At the PBEsol ΔSCF on HSE06 geometries level, a Ga atom (bonded to 4 O at 1.82 to 1.88 Å; 2.7 Å from the defect's centre; 5.8 Å into the amorphous InGaZnO4 from the interface) at an O vacancy (charge +2; 6.5 Å into the amorphous InGaZnO4 from the interface) in a stack of amorphous HfO2 on amorphous InGaZnO4 (remark: atoms' shifts narrowly missed their lab check; one small model of the interface) shows a Ga 2p core-level shift relative to the same atom in the defect-free structure of 0.39 eV, an initial-state contribution to the Ga 2p core-level shift relative to the same atom without the defect of 0.43 eV and a ΔE$_{B}$^final(Ga 2p), screening term only, vs. the same atom without the defect of -0.04 eV.

According to rev-vdW-DF2, B-precovered Ir(111) (21.3 B per nm²) with adsorbed BH$_{2}$ (simulation cell of 1.03 nm² in the surface plane) (remark: this method missed its lab check on clean surfaces; the search may have missed a lower arrangement of the layer) has a formation energy relative to BH$_{3}$(g) and H$_{2}$(g) of -2.17 eV and an E$_{ads}$ − E$_{ads}$(clean surface), positive if weaker of 0.11 eV.

At the HSE06-D3(BJ)//r2SCAN+rVV10 level, the reaction [C4H10O3P]* + Mo(cht)(CO)3 → [C4H10O3P]Mo(cht)(CO)2* + CO (Mo(cht)(CO)3 = tricarbonyl(cycloheptatriene)molybdenum) at a full inhibitor layer of butylphosphonic acid (bound by BuPO3H2 + OH* → PC4H10O3* + H2O; 3.4 per nm²), less one molecule per cell, on amorphous SiO$_{2}$ with 4.1 OH per 100 Å² of surface (lateral cell area: 1.45 nm²) (remark: not checked against measurements; one patch of a glass that a learned potential made; the separated products may be too high; the slab has a lower form) shows an energy of the separated products relative to the separated reactants of 0.41 eV.

According to rev-vdW-DF2, an ordered monolayer of the thiol C11H24S (R-SH → RS* + ½ H2, R = undecyl) on unmodified cobalt (0001) (4.76 molecules/nm², 1 per cell) (remark: not checked against measurements) has a per-molecule reaction energy ΔE$_{r}$ (from the uncoated surface and gaseous reactant, ΔE$_{r}$ < 0 favorable) of -2.57 eV, a reaction energy per unit area relative to the uncoated surface and gas-phase molecules (negative = favorable) of -12.2 eV/nm² and a work function of the bare surface of 5.22 eV.